Computed values

HPt10Sr2 (Cmm2, no. 35) was studied in r²SCAN, where its mass per unit volume equals 15.45 g/cc, its decomposition energy ΔEd (compound minus competing phases) equals 21 meV/atom, its atomization energy per atom equals 5.37 eV/atom and its DOS at the Fermi level equals 0.64 per eV per atom.
Bi3InSe6 (R3m, no. 160) was studied in r2SCAN+rVV10, where its mass per unit volume equals 7.16 g/cc, its decomposition energy ΔEd (compound minus competing phases) equals 4 meV/atom and its atomization energy per atom equals 3.12 eV/atom.
Within r²SCAN, La4O18Si5W (P1, no. 1) is found to have a mass per unit volume of 4.58 g/cc, a decomposition energy ΔEd (compound minus competing phases) of 127 meV/atom and an atomization energy per atom of 6.67 eV/atom.
Lu4O12Zr3 (P-1, no. 2) was studied in r²SCAN, where its mass per unit volume equals 8.00 g/cc, its decomposition energy ΔEd (compound minus competing phases) equals -18 meV/atom and its atomization energy per atom equals 7.43 eV/atom.
Within r2SCAN+rVV10, CaCl4Cs2 (I4/mmm, no. 139) is found to have a mass per unit volume of 3.05 g/cc, a decomposition energy ΔEd (compound minus competing phases) of 7 meV/atom and an atomization energy per atom of 3.87 eV/atom.
Within r2SCAN+rVV10, Cd2GeSiP4 (I-4) is found to have a mass per unit volume of 4.31 g/cc, a decomposition energy ΔEd (compound minus competing phases) of 0 meV/atom and an atomization energy per atom of 3.43 eV/atom.
Within r²SCAN, BaIn2O4 (P21/c, no. 14) is found to have a mass per unit volume of 6.91 g/cc, a decomposition energy ΔEd (compound minus competing phases) of 20 meV/atom and an atomization energy per atom of 4.75 eV/atom.
Within r2SCAN+rVV10, Y2Se5O13 (P-1) is found to have a mass per unit volume of 4.48 g/cc, a decomposition energy ΔEd (compound minus competing phases) of -5 meV/atom and an atomization energy per atom of 4.65 eV/atom.
Within r²SCAN, CoFe6Mn (R-3m, no. 166) is found to have a mass per unit volume of 7.78 g/cc, a decomposition energy ΔEd (compound minus competing phases) of 68 meV/atom, an atomization energy per atom of 4.50 eV/atom and a DOS at the Fermi level of 0.44 per eV per atom.
Within r²SCAN, Hf2NZr (Cmmm, no. 65) is found to have a mass per unit volume of 10.87 g/cc, a decomposition energy ΔEd (compound minus competing phases) of 6 meV/atom, an atomization energy per atom of 6.84 eV/atom and a DOS at the Fermi level of 0.40 per eV per atom.
Within r2SCAN+rVV10, CuIn2Se4 (Fd-3m, no. 227) is found to have a mass per unit volume of 6.10 g/cc, a decomposition energy ΔEd (compound minus competing phases) of 47 meV/atom, an atomization energy per atom of 3.39 eV/atom and a DOS at the Fermi level of 0.54 per eV per atom.
Cu2MgSnTe4 (I-42m, no. 121) was studied in r2SCAN+rVV10, where its mass per unit volume equals 5.49 g/cc, its decomposition energy ΔEd (compound minus competing phases) equals 28 meV/atom and its atomization energy per atom equals 3.30 eV/atom.